| compound | functional | remark | result |
|---|---|---|---|
| non-crystalline Al–La–Y–O–N (37.3 at.% Al, 3.5 at.% La, 2.6 at.% Y, 39.6 at.% O and 17 at.% N) | r2SCAN+rVV10 | a learned potential made the glass; this method failed its lab check; its conductivities tend to be low | Allen-Feldman thermal conductivity (600 K) 1.40 W/(m K) |
| non-crystalline GeSiAsSe (atomic ratio Ge:Si:As:Se = 17:15:8:60) | r2SCAN+rVV10 | a learned potential made the glass; this method failed its lab check; its conductivities tend to be low | Allen-Feldman thermal conductivity (600 K) 0.159 W/(m K) |
| non-crystalline C:H (60 at.% C and 40 at.% H, 2.391 g/cm3) | r2SCAN+rVV10 | a learned potential made the glass; the glass is under strong stress; this method failed its lab check; its conductivities tend to be low | Allen-Feldman thermal conductivity (600 K) 2.23 W/(m K) |
| non-crystalline GeTeSe (atomic ratio Ge:Te:Se = 48:34:18) | r2SCAN+rVV10 | a learned potential made the glass; this method failed its lab check; its conductivities tend to be low | Allen-Feldman thermal conductivity (100 K) 0.156 W/(m K); Allen-Feldman thermal conductivity (150 K) 0.164 W/(m K); Allen-Feldman thermal conductivity (200 K) 0.167 W/(m K); Allen-Feldman thermal conductivity (250 K) 0.169 W/(m K); Allen-Feldman thermal conductivity (400 K) 0.170 W/(m K); Allen-Feldman thermal conductivity (500 K) 0.171 W/(m K) |
| non-crystalline Si–Y–O–N (28.8 at.% Si, 11.2 at.% Y, 31.2 at.% O and 28.8 at.% N) | r2SCAN+rVV10 | a learned potential made the glass; this method failed its lab check; its conductivities tend to be low | Allen-Feldman thermal conductivity (100 K) 0.393 W/(m K); Allen-Feldman thermal conductivity (150 K) 0.573 W/(m K); Allen-Feldman thermal conductivity (200 K) 0.706 W/(m K); Allen-Feldman thermal conductivity (250 K) 0.805 W/(m K); Allen-Feldman thermal conductivity (400 K) 0.980 W/(m K); Allen-Feldman thermal conductivity (500 K) 1.04 W/(m K) |
| non-crystalline Hf₂₇.₂Lu₄.₁Ti₂.₇O₆₆ | r2SCAN+rVV10 | a learned potential made the glass; this method failed its lab check; its conductivities tend to be low | Allen-Feldman thermal conductivity (600 K) 0.983 W/(m K) |
| non-crystalline Si:H (68 at.% Si and 32 at.% H, 1.885 g/cm3) | r2SCAN+rVV10 | a learned potential made the glass; the alloy has partly unmixed; this method failed its lab check; its conductivities tend to be low | Allen-Feldman thermal conductivity (100 K) 0.298 W/(m K); Allen-Feldman thermal conductivity (150 K) 0.378 W/(m K); Allen-Feldman thermal conductivity (200 K) 0.425 W/(m K); Allen-Feldman thermal conductivity (250 K) 0.455 W/(m K); Allen-Feldman thermal conductivity (400 K) 0.496 W/(m K); Allen-Feldman thermal conductivity (500 K) 0.507 W/(m K) |
| non-crystalline Si₁₈.₂Ge₆.₃Nb₅Ga₃.₆O₆₆.₉ | r2SCAN+rVV10 | a learned potential made the glass; this method failed its lab check; its conductivities tend to be low | Allen-Feldman thermal conductivity (600 K) 0.782 W/(m K) |
| non-crystalline Ti₂₀.₉Hf₄.₆Nb₄.₂Si₂.₉O₆₇.₄ | r2SCAN+rVV10 | a learned potential made the glass; this method failed its lab check; its conductivities tend to be low | Allen-Feldman thermal conductivity (600 K) 1.20 W/(m K) |
| non-crystalline Ge₂₀Nb₉.₂Ti₂.₅O₆₈.₂ | r2SCAN+rVV10 | a learned potential made the glass; the cells have voids; this method failed its lab check; its conductivities tend to be low | Allen-Feldman thermal conductivity (600 K) 0.719 W/(m K) |
| non-crystalline SiTe (atomic ratio Si:Te = 16:84) | r2SCAN+rVV10 | a learned potential made the glass; this method failed its lab check; its conductivities tend to be low | Allen-Feldman thermal conductivity (100 K) 0.116 W/(m K); Allen-Feldman thermal conductivity (150 K) 0.120 W/(m K); Allen-Feldman thermal conductivity (200 K) 0.122 W/(m K); Allen-Feldman thermal conductivity (250 K) 0.123 W/(m K); Allen-Feldman thermal conductivity (400 K) 0.124 W/(m K); Allen-Feldman thermal conductivity (500 K) 0.124 W/(m K) |
| non-crystalline SiAsTeS (atomic ratio Si:As:Te:S = 26:14:48:12) | r2SCAN+rVV10 | a learned potential made the glass; this method failed its lab check; its conductivities tend to be low | Allen-Feldman thermal conductivity (100 K) 0.0992 W/(m K); Allen-Feldman thermal conductivity (150 K) 0.104 W/(m K); Allen-Feldman thermal conductivity (200 K) 0.107 W/(m K); Allen-Feldman thermal conductivity (250 K) 0.109 W/(m K); Allen-Feldman thermal conductivity (400 K) 0.111 W/(m K); Allen-Feldman thermal conductivity (500 K) 0.111 W/(m K) |